Q: What does RPBE//rev-vdW-DF2 give for the reaction Rh(C2H4)2(Cp)* → Rh(C2H4)2* + (Cp)* on Rh(111) precovered with 1.3 (Cp) per nm² (1.57 nm² surface supercell) (remark: the path may rise further; only an estimate, as no saddle converged; the reactant is unbound in this method, so this means little)?
A: The activation barrier from the adsorbed reactant is 0.50 eV.

Q: What does optB88-vdW//rev-vdW-DF2 give for the decomposition of chemisorbed or physisorbed CH3NC(CH3)NCH2 to surface-bound CH3NC(CH3)NCH and H on Co/Si-terminated CoSi2(110) (remark: the same calculation in rev-vdW-DF2 missed its lab check)?
A: The activation barrier from the adsorbed reactant is 0.99 eV and the energy of the transition state relative to the gas-phase reactant is -2.42 eV.

Task: estimate the r2SCAN+rVV10//rev-vdW-DF2 result for the Mo3Si(110) surface reaction HCO* → CH* + O* (Si-terminated slab, 17.7 at./nm² of preadsorbed Si) (1.35 nm² surface supercell) (remark: the same calculation in rev-vdW-DF2 missed its lab check on clean surfaces' barriers; the surface itself rearranges; the search may have missed a lower arrangement of the layer).
Answer: activation barrier from the adsorbed reactant 0.47 eV and energy of the transition state less that on the clean surface, both relative to the gas -0.35 eV

Task: estimate the optB88-vdW//rev-vdW-DF2 result for Si2H6* → SiH3SiH2* + H* on Ni/Si-terminated NiSi(111) with 0.6 iPr-dad per nm² (1.54 nm² cell, iPr-dad: 1,4-diisopropyl-1,4-diazabutadiene) (remark: the same calculation in rev-vdW-DF2 missed its lab check on clean surfaces' barriers; an adsorbed state may be short-lived).
Answer: activation barrier from the adsorbed reactant 0.06 eV

Q: What does optB88-vdW//rev-vdW-DF2 give for SiH3CH3* → SiH2CH3* + H* on the Si-terminated tetragonal MoSi2(112) surface with 2.4 (CH3)3CN/nm² preadsorbed (1.65 nm² surface supercell) (remark: the same calculation in rev-vdW-DF2 missed its lab check on clean surfaces' barriers)?
A: The activation barrier from the adsorbed reactant is 1.29 eV, the reverse activation barrier from the separately adsorbed products is 1.88 eV and the energy of the transition state relative to the gas-phase reactant is 0.88 eV.

Q: What does RPBE//rev-vdW-DF2 give for the decomposition of *CH3OH to *CH3 and *OH on CO-modified Ir(111) (CO coverage 7.8 nm⁻²) (1.03 nm² surface supercell) (remark: the layer rearranges into a higher form than its reference, and a lower one may exist; a lower path, on which other bonds change too, may exist; the reactant is unbound in this method, so this means little)?
A: The activation barrier from the adsorbed reactant is 2.43 eV.

Q: What does rev-vdW-DF2 give for Al(C2H5)3Cl* → Al(C2H5)2Cl* + C2H5* on the Al/Cu-terminated θ-CuAl2(101) surface (remark: this method missed its lab check; an earlier saddle may be higher; only an estimate, as no saddle converged)?
A: The activation barrier from the adsorbed reactant is 0.17 eV.

Q: What does RPBE//rev-vdW-DF2 give for the reaction HCOOH* → COOH* + H* on Ru(0001) precovered with 1.9 (Cp) per nm² (1.59 nm² cell)?
A: The activation barrier from the adsorbed reactant is 0.54 eV and the reverse activation barrier from the separately adsorbed products is 1.24 eV.

Task: estimate the r2SCAN+rVV10//rev-vdW-DF2 result for the dissociation of adsorbed C2H6 into adsorbed C2H5 and H on W(110) (remark: the same calculation in rev-vdW-DF2 missed its lab check).
Answer: activation barrier from the adsorbed reactant 0.60 eV and energy of the transition state relative to the gas-phase reactant 0.29 eV

Q: What does r2SCAN+rVV10//rev-vdW-DF2 give for the reaction C2H6* → C2H5* + H* on Al/Cu-terminated η2-CuAl(001) (axes b < c < a) (remark: the same calculation in rev-vdW-DF2 missed its lab check)?
A: The activation barrier from the adsorbed reactant is 1.39 eV and the energy of the transition state relative to the gas-phase reactant is 1.15 eV.

Q: What does optB88-vdW//rev-vdW-DF2 give for the dissociation of adsorbed Al(CH3)2Cl into adsorbed Al(CH3)Cl and CH3 on the Al/Sc-terminated Al3Sc(111) surface already bearing 8.6 CH3 per nm² (1.16 nm² surface supercell) (remark: the same calculation in rev-vdW-DF2 missed its lab check on clean surfaces' barriers)?
A: The activation barrier from the adsorbed reactant is 2.29 eV and the energy of the transition state relative to the gas-phase reactant is 1.48 eV.

Task: estimate the RPBE//rev-vdW-DF2 result for the reaction Ni(tmeda)Cl2* → NiCl2* + tmeda* on Al/Ni-terminated NiAl(110) precovered with 11.0 H per nm² (1.64 nm² cell, tmeda: tetramethylethylenediamine) (remark: only an estimate, as no saddle converged; may be bound too weakly, as this method favours another spin).
Answer: activation barrier from the adsorbed reactant 0.58 eV

Task: estimate the rev-vdW-DF2 result for the reaction TaCp(CO)4* → TaCp(CO)3* + CO* on N-terminated ε-TaN(10-11) (remark: this method missed its lab check).
Answer: activation barrier from the adsorbed reactant 0.51 eV and energy of the transition state relative to the gas-phase reactant -3.25 eV

Q: What does optB88-vdW//rev-vdW-DF2 give for the dissociation of adsorbed BHI2 into adsorbed BHI and I on Mo(111) (remark: the same calculation in rev-vdW-DF2 missed its lab check; the saddle is mainly another motion than the bond's breaking; a reactant or product has no intact minimum; further bonds break past the saddle)?
A: The activation barrier from the adsorbed reactant is 0.02 eV and the energy of the transition state relative to the gas-phase reactant is -1.22 eV.

Task: estimate the r2SCAN+rVV10//rev-vdW-DF2 result for H elimination from adsorbed SiHCl3 to adsorbed SiCl3 on Si-terminated IrSi(011) (lattice axes b < a < c) carrying 7.6 preadsorbed Si/nm² (1.57 nm² surface supercell) (remark: the same calculation in rev-vdW-DF2 missed its lab check on clean surfaces' barriers).
Answer: activation barrier from the adsorbed reactant 0.23 eV, energy of the transition state relative to the gas-phase reactant -0.25 eV and energy of the transition state less that on the clean surface, both relative to the gas 0.28 eV

Q: What does r2SCAN+rVV10//rev-vdW-DF2 give for the reaction Co(iPr-amd)2* → Co(CH3CH(CH3)NC(CH3)NC(CH3)CH3)(iPr-amd)* + H* on Co/Si-terminated CoSi(100) precovered with 10.2 H per nm² (1.56 nm² cell, iPr-amd: N,N'-diisopropylacetamidinate) (remark: the same calculation in rev-vdW-DF2 missed its lab check on clean surfaces' barriers; the energy of spin polarization is rev-vdW-DF2's; close to its periodic image, so may depend on the cell's size; the barrier may be far too high, as the path may not begin at the reactant's lowest pose; the slab's lower magnetic state isn't used; may be bound too weakly, as this method favours another spin)?
A: The activation barrier from the adsorbed reactant is 0.97 eV.